Crystal  System  Theory  Remark  Isotropic HFCC of titanium-47 [MHz]  Axial component of the ⁴⁷Ti hyperfine tensor, (A∥ − a_iso)/2 [MHz]
rutile (titanium(IV) oxide)  Ni_Ti, charge +2, spin 1, about Cs symmetry, nucleus: Ti with 6 O at 1.81 to 2.20 Å, 2.2 Å from the atom with the most spin  HSE06 hybrid DFT  hardly checked against measurements for such a metal; a lower, rearranged state exists; the ground state is unsure  2.85  -0.05